DFT results

Calculations on tetragonal N2 Ru1 Sr2 (I4/mmm) with PBEsol+DMFT yield a largest lasting moment of a d shell in the paramagnet of 0.111 μB, a largest instantaneous moment of a d shell of 1.354 μB and a mass enhancement of the quasiparticles of 1.101.
Calculations on orthorhombic Al2 Co1 Cu1 (Imm2) with PBEsol+DMFT yield a largest lasting moment of a d shell in the paramagnet of 0.176 μB, a largest instantaneous moment of a d shell of 1.337 μB and a mass enhancement of the quasiparticles of 1.322.